Simulation summary

formula, space group, method, result, expt.
Au3Mg, No. 221, r2SCAN meta-GGA, "spin polarization of the current (negative for minority spin) 0.00 %; minimum plasma frequency over all directions 8.51 eV; maximum plasma frequency over all directions 8.51 eV; ρλ 8.8 10⁻¹⁶ Ω m²; (ρλ)_min (best transport axis) 8.8 10⁻¹⁶ Ω m²; resistivity × electron MFP, worst axis 8.8 10⁻¹⁶ Ω m²", -
Zn5CuPd3, No. 107, r2SCAN meta-GGA, theoretical band gap 0.00 eV, -
MnTa2O6, P42/mnm, PBEsol+U, static dielectric constant 35.9, "MnTa2O6 (Pbcn): static permittivity 20.3 (ceramic, at microwave frequency)"
WCu2O4, No. 141, "r2SCAN+U with the gap of HSE06, with independent particles", 193 nm k value of the film 0.80; film refractive index at 193 nm 2.02, -
Al2CdSiN4, No. 62, r2SCAN+rVV10, modulus of rigidity (G) 106 GPa; E 269 GPa, -
Nb2Mg2O7, No. 12, HSE06 hybrid DFT, theoretical band gap 3.92 eV, -
Al2CoFe7Si6, No. 166, r2SCAN meta-GGA, bulk modulus B0 261 GPa, -
SnCa3Br3, No. 221, r2SCAN meta-GGA, "rms electron velocity at the Fermi level 3.39 10⁵ m/s; plasma frequency ωp along a 2.29 eV; ħω_p,b 2.29 eV; c-axis plasma frequency 2.29 eV", -